Calculated properties

compound & symmetry & case & functional & remark & result \\
\hline
Hf2Si & I4/mcm & interstitial N next to a vacancy of Hf & RPBE & not checked against measurements & ΔEf relative to the most stable N site (Hf-rich limit set by E_f = 0 for a native defect) 4.66 eV; ΔEf relative to the most stable N site (Si-rich limit set by E_f = 0 for a native defect) 2.34 eV; formation energy above that of the most favorable N site, for chemical potentials at the middle of their allowed range 3.35 eV \\
vanadium trialuminide & I4/mmm, #139 & N–vacancy defect pair (Nᵢ–Vac(Al)), Al(4d) vacancy, DO22 structure & PBEsol & not checked against measurements & ΔEf relative to the most stable N site (Al-rich limit set by E_f = 0 for a native defect) 1.86 eV; ΔEf relative to the most stable N site (V-rich limit set by E_f = 0 for a native defect) 0.54 eV; formation energy above that of the most favorable N site, for chemical potentials at the middle of their allowed range 0.92 eV \\
aluminum & Fm-3m, #225 & N–vacancy defect pair (Nᵢ–V(Al)) & r2SCAN & not checked against measurements & formation energy relative to the most stable N site 1.00 eV \\
hafnium disilicide & Cmcm, #63 & N–vacancy defect pair (Nᵢ–V(Hf)) & r2SCAN & not checked against measurements & ΔEf relative to the most stable N site (Hf-rich limit set by E_f = 0 for a native defect) 1.34 eV; ΔEf relative to the most stable N site (Si-rich limit set by E_f = 0 for a native defect) 0.00 eV; formation energy above that of the most favorable N site, for chemical potentials at the middle of their allowed range 0.00 eV \\
CuAl & C2/m & interstitial N next to a vacancy of Cu, vacancy on the 4i Cu site whose nearest neighbor is Al at 2.49 Å, cell with β = 125° & PBEsol & not checked against measurements; a lower pair with a displaced host atom isn't counted & ΔEf relative to the most stable N site (Cu-rich limit set by E_f = 0 for a native defect) 0.69 eV; ΔEf relative to the most stable N site (Al-rich limit set by E_f = 0 for a native defect) 0.69 eV; formation energy above that of the most favorable N site, for chemical potentials at the middle of their allowed range 0.69 eV \\